First-principles data

formula	space group	system	functional	remark	specific surface energy [J/m2]
orthorhombic NiPt4Co2Fe3	Pmm2	(110) slab, slab thickness = 6.4 Å	r2SCAN meta-GGA	-	1.91
tetragonal Sn2Zn2Ca	I4/mmm	(100) slab, slab thickness = 4.5 Å	r2SCAN meta-GGA	-	0.53
trigonal Ga2Ni2YMg	P-3m1	(10-10) slab, slab thickness = 14.4 Å	SevenNet-l3i5 (machine-learned potential)	-	1.27
rhombohedral CuPtBa2	R3m	(11-20) slab, slab thickness = 6.7 Å	DFT (PBEsol)	-	0.59
GaMo2C MAX phase	P63/mmc	(10-10) slab, slab thickness = 7.9 Å	HISS	doubtful: it includes the strain energy of another functional's geometry	2.93
monoclinic Rb2HOCl	P21/m	(100) slab, slab thickness = 12.5 Å	PBEsol+D3(BJ)	doubtful: it includes the strain energy of another functional's geometry	0.32
tetragonal Cu3Ag4	I4/mmm	(101) slab, slab thickness = 8.4 Å	SCAN+rVV10	doubtful: it includes the strain energy of another functional's geometry	1.53
rhombohedral AgSrBa2	R3m	(11-20) slab, slab thickness = 6.8 Å	r2SCAN meta-GGA	-	0.40
FePt2Ni	I-4m2	(100) surface, 7.4 Å film	EAM (force field)	-	2.54
monoclinic Mo2N3	Cm	(010) slab, slab thickness = 8.5 Å	MACE-MPA-0 (machine-learned potential)	-	1.59
monoclinic NiNb2Ge2	C2/m	(100) slab, slab thickness = 4.3 Å	HSE12s	doubtful: it includes the strain energy of another functional's geometry	2.00
orthorhombic TaZrN3	Pnma	(001) slab, slab thickness = 12.0 Å	DFT (PBEsol)	-	3.04
hexagonal BiSF	P63mc	(11-20) slab, slab thickness = 6.0 Å	r²SCAN+rVV10	-	0.59
monoclinic Bi2Ir	C2/m	(110) slab, slab thickness = 7.8 Å	DFT (PBEsol)	-	0.97
tetragonal TaYGe	P4/nmm	(100) slab, slab thickness = 6.0 Å	DFT-LDA	doubtful: it includes the strain energy of another functional's geometry	2.09
RuPtNi2Al4	P4mm	(110) surface, 4.2 Å film	r²SCAN+rVV10	-	2.06
monoclinic CdCu2GeS3Te	Cm	(010) slab, slab thickness = 7.9 Å	r²SCAN+SOC	doubtful: it includes the strain energy of another functional's geometry	0.46
trigonal Ga3Fe2	P-3m1	(0001) slab, slab thickness = 14.6 Å	r2SCAN meta-GGA	-	1.74
orthorhombic Ni4SrP2	Cmmm	(110) slab, slab thickness = 14.9 Å	r²SCAN+rVV10	doubtful: it includes the strain energy of another functional's geometry	1.58
monoclinic HgCu2SiSSe3	Cm	(010) slab, slab thickness = 8.0 Å	DFT (PBEsol)	-	0.46
orthorhombic sodium peroxide (NaO)	Immm	(010) slab, slab thickness = 14.5 Å	DFT-LDA	doubtful: it includes the strain energy of another functional's geometry	0.59
orthorhombic Ni3Fr2S4	Fmmm	(110) slab, slab thickness = 5.1 Å	DFT (PBEsol)	-	0.70
WCoNi2	I4/mmm	(100) surface, 3.5 Å film	HSE06 hybrid DFT	doubtful: it includes the strain energy of another functional's geometry	2.90
orthorhombic sodium gallate (NaGaO2)	Pna21	(010) slab, slab thickness = 10.8 Å	r2SCAN meta-GGA	-	1.25